Calculated properties

Formula, Space group, Functional, Remark, Formation energy per atom [eV per atom]
ZrHf2Se4Te2, "P3m1, no. 156", r²SCAN, doubtful: it includes the strain energy of another functional's geometry, -1.37
BiGa2Rh4Nb4Sb, "I-4, no. 82", HSE06, -, -0.65
Al6Mn3VNb2, "Imm2, no. 44", MACE-MPA-0 (machine-learned potential), -, -0.21
CdPb2S2Se, "Cm, no. 8", SCAN, doubtful: it includes the strain energy of another functional's geometry, -0.61
ZnCdMgO3, "Imm2, no. 44", GGA-PBEsol, -, -1.69
HfAu3NaTe4, "P-43m, no. 215", HSE06, doubtful: it includes the strain energy of another functional's geometry, -0.57
MoVO5, "P4/n, no. 85", r²SCAN+D3(BJ), -, -2.31
VLi3O4, "C2/m, no. 12", WC, -, -2.37
Cd7S4Te3, Imm2, HSE06, -, -0.67
La2LiC3O9F, "P-6m2, no. 187", r²SCAN, -, -2.57
NiAuP, "P4/nmm, no. 129", WC, doubtful: it includes the strain energy of another functional's geometry, -0.11
Co4Pt3Ni, "C222, no. 21", PET-OMat-S (machine-learned potential), -, -0.06
GaAlIn2Se4, "I-42m, no. 121", GGA-PBEsol, -, -0.58
Li2AlF5, P4/mmm, MS0, -, -3.03
Zn2Ni2NbTi, "P-3m1, no. 164", SevenNet-0 (machine-learned potential), -, -0.25
Pt3CoMg4Sb4, "P-43m, no. 215", r²SCAN, -, -0.63